First-principles data

With ωB97M-V/SMD//B3LYP-D4, we obtain for the breaking of the Si-N bond by OH⁻(aq) in SiN_x modeled as the cluster Si(NH2)2(OH)-NHSiH3 (4 added explicit waters, c(etchant) = 1 mol/L, along the associative path) (remark: this method missed its lab check) an electronic energy of the third intermediate (an adduct) with respect to the isolated reactants of -31.4 kJ mol⁻¹, an electronic energy of the fourth saddle point (hydrogen transfer) measured from the separated-reactant limit of -29.6 kJ mol⁻¹, a ΔEel for separated reactants → Int4 (adduct) of -46.1 kJ mol⁻¹, a ΔE_TS5 for H transfer vs. separated reactants of -38.9 kJ mol⁻¹, a ΔE_elec of the adduct Int5 relative to infinitely separated reactants of -46.4 kJ mol⁻¹ and a ΔE_TS6 vs. isolated reactants, Si-N scission of -45.0 kJ mol⁻¹. With ωB97M-V/SMD//B3LYP-D4, we obtain for the reaction of TiF3-NHTi(OH)3 (a model cluster for the oxidized titanium nitride surface) with H2O2 in water that breaks the Ti–N bond without O–O cleavage (explicit solvation by 3 further H2O, 1 mol dm⁻³ etchant, mechanism in which the metal first coordinates the new ligand) (remark: this method missed its lab check; includes the metal's uptake of water; the metal may hold too few waters; forms with a further bridge, which can be much lower, were left out) a ΔEel of INT3 relative to the separated reactants, bond intact and a new non-water group on the metal of -194.2 kJ mol⁻¹, a ΔEel(separated reactants → TS4, Ti–N scission) of -165.3 kJ mol⁻¹ and an electronic energy of the post-reactive complex measured from the reactants at infinite separation of -260.0 kJ mol⁻¹.